Computed values

At the r2SCAN+rVV10 level, MnAuO3 (No. 11) (remark: not the ground state; doubtful: it includes the strain energy of another functional's geometry) shows a formation enthalpy of -1.1 eV per atom.
According to HSE06, Cd substituting for In (Cd_In) in ScZr9In2 (No. 123) (1-in-8 replacement) has a D(E) averaged from about 0.4 eV below to about 0.4 eV above EF of 0.836 states/eV per atom.
According to WC, a neutral Se-on-Te antisite (Se_Te) in Cd2SeTe (No. 115) (simulation box of 32 atoms) has a calculated width of the largest electronic gap close to EF of 0.327 eV and a calculated HOMO-LUMO gap of 0.327 eV.
At the r²SCAN level, the neutral Cd self-interstitial (Cd_i) in Mg2CdZn3O6 (No. 6) (simulation box of 24 atoms) shows a largest host-atom relaxation distance of 2.013 angstrom.
According to LDA, TaTcIrAl(1 1 0) surface (No. 216) (13.1 Å thick) has a vacuum work function of 4.9 eV.
At the SevenNet-0 (machine-learned potential) level, Ge substituting for Bi (Ge_Bi) in BiGaO3 (No. 26) (1-in-6 replacement) shows a substitutional energy of 0.4 eV.
At the OFR2 level, I substituting for S (I_S) (4-fold site) in V3S4 (trivanadium tetrasulfide) (No. 176) (1-in-16 replacement) shows a D(E) averaged from about 0.4 eV below to about 0.4 eV above EF of 0.504 states/eV per atom.
According to HSE06, VTlF2(11-20) surface (No. 166) (8.2 Å thick) (remark: doubtful: it includes the strain energy of another functional's geometry) has a γ_surf of 0.6 J/m^2.